{"compound": "Hf₂₉Sn₁₈", "space_group": "R32", "system": "non-spin-polarized", "method": "r²SCAN", "density ρ [g cm⁻³]": 11.69, "energy of cohesion [eV atom⁻¹]": 5.58, "D(E_F) [per eV per atom]": 0.612}
{"compound": "TiV2MoO10", "space_group": "P21", "method": "HSE06", "calculated minimum direct energy gap [eV]": 3.19}
{"compound": "Ba₂As₇I(210)", "space_group": "P2₁3", "method": "r²SCAN", "specific surface energy [J/m2]": 0.29}
{"compound": "Li₄Be₃V₃O₁₂Cl", "space_group": "P4̄3n", "method": "r²SCANh", "calculated energy gap [eV]": 5.07}
{"compound": "Ca2BiI", "space_group": "Fd-3m", "method": "r²SCAN+rVV10", "elastic shear modulus [GPa]": 16, "E [GPa]": 41}
{"compound": "ordered Ga₀.₅Al₀.₅N(120)", "space_group": "Pna2₁", "method": "r²SCAN+rVV10", "VBM depth below vacuum [eV]": 5.87}
{"compound": "WRe₃C₂", "space_group": "Pmn2₁", "method": "r²SCAN", "calculated energy gap [eV]": 0.00}
{"compound": "sainfeldite (Ca₅(HAsO₄)₂(AsO₄)₂·4H₂O)", "method": "r²SCAN+U, scaled to measurement", "r²SCAN+U emission energy E_em of Mn²⁺ [eV]": 2.13}